Simulation summary

Formula  Symmetry  System  Method  Remark  Result
MoW2Re  Ama2  -  RPBE  -  density of states within about 0.4 eV of the Fermi level 0.750 states/eV per atom; energy of mixing from W3Re and Mo3Re in the Pm-3n structure -6.049 meV/atom
PtAuMg6  P-6m2  -  WC  -  density of states within about 0.4 eV of the Fermi level 0.361 states/eV per atom
MoReSe3S  -  two-dimensional crystal  DFT (PBEsol)  -  density of states within about 0.4 eV of the Fermi level 0.385 states/eV per atom; energy of mixing from MoReS4 and MoReSe4 as such sheets 6.584 meV/atom
Ge3C  P63mc  neutral vacant Ge site (next to 1 C), 32-atom cell  revTPSS  doubtful  density of states within about 0.4 eV of the Fermi level 0.202 states/eV per atom
Au2CuSn3  P63/mmc  -  DFT (PBE)  -  density of states within about 0.4 eV of the Fermi level 0.339 states/eV per atom
BaPd2PAs  P4/mmm  substitutional S impurity at the P site, 25% S  DFT (PBEsol)  doubtful  density of states within about 0.4 eV of the Fermi level 0.421 states/eV per atom
LaRu2Al2B  P4/mmm  neutral vacant B site, 24-atom cell  DFT (PBEsol)  -  density of states within about 0.4 eV of the Fermi level 0.549 states/eV per atom
LaAu  Cmcm  Li substituting for Au, under -0.5% of biaxial strain in the (001) plane, 1 in 12  vdW-DF  -  density of states within about 0.4 eV of the Fermi level 0.889 states/eV per atom
MnPdNi6  P4/mmm  Zn substituting for Ni (next to 4 Mn and 8 Ni), 16.7% Zn  DFT (PBEsol)  -  density of states within about 0.4 eV of the Fermi level 1.230 states/eV per atom; spin polarisation near the Fermi level -20.84 %; net spin moment of the cell 5.451 μB; largest spin moment on one atom 3.058 μB
Ba2NbTiO6  P4/mmm  -  SCAN  -  density of states within about 0.4 eV of the Fermi level 0.215 states/eV per atom
PdNi  C2/m  -  revPBE  -  density of states within about 0.4 eV of the Fermi level 1.415 states/eV per atom; spin polarisation near the Fermi level -61.83 %; largest spin moment on one atom 0.799 μB
NbMoN2  P-6m2  substitutional Ti impurity at the Mo site, 1 in 9  r²SCAN+rVV10  -  density of states within about 0.4 eV of the Fermi level 0.414 states/eV per atom